Simulation summary

triclinic Au₂CoF₁₂Fe [P-1, no. 2] by LDA+U (remark: doubtful: it includes the strain energy of another functional's geometry) -> energy of mixing from AuCoF6 and AuFeF6 in the P-1 structure 1.057 meV/atom
rhombohedral Bi₂GeTe₄ [R-3m, no. 166] by DD-RSH-CAM -> calculated widest gap near the Fermi level 0.834 eV, calculated gap between filled and empty levels 0.834 eV; vs experimental value: band gap = 0.23 eV
monoclinic RhSi₂Y₂ [C2/m, no. 12], neutral Y-on-Rh antisite, cell size N_atoms = 30 by r2SCAN -> mean outward shift of the defect site's first shell of neighbours 0.219 Å, largest shift of a host atom 0.306 Å
cubic AuBa₂Sr₆ [Fm-3m, no. 225], neutral Sr vacancy, pure-element reservoirs, 36-atom supercell by r²SCAN+D4 -> formation energy 1.43 eV
Ti2AlO [P63/mmc], neutral Ti vacancy, 32-atom cell, from the pure elements by HSE06 (remark: doubtful: it includes the strain energy of another functional's geometry) -> formation energy 1.98 eV
CaRuC [P4/nmm] by SCAN -> density of states within about 0.4 eV of the Fermi level 0.444 states/eV per atom
tetragonal HfIn₂Pd₁₂Zr [I4/mmm, no. 139] by HSE12 -> calculated band gap 0.00 eV
monoclinic Cd₃HgMg₂S₆ [Cm, no. 8], neutral S vacancy (next to 2 Cd, 1 Hg and 1 Mg), cell size N_atoms = 36 by HSE06 -> mean outward shift of the defect site's first shell of neighbours -0.227 Å, largest shift of a host atom 1.147 Å
tetragonal AgCu₆Pt [P4/mmm, no. 123], Au replacing Ag, 1 in every 4 substituted by r2SCAN -> density of states within about 0.4 eV of the Fermi level 0.266 states/eV per atom
tetragonal CrGaMn₂ [P4/mmm, no. 123], (110) facet, 8.0 Å slab by vdW-DF2 (remark: doubtful) -> calculated band gap 0.00 eV
BaCu2Se2 [P-3m1], (11-20) surface, 6.3 Å film by HSE06 -> ionization energy 3.95 eV
hexagonal Co₆HfSi₄ [P-6m2, no. 187] by r2SCAN -> calculated band gap 0.00 eV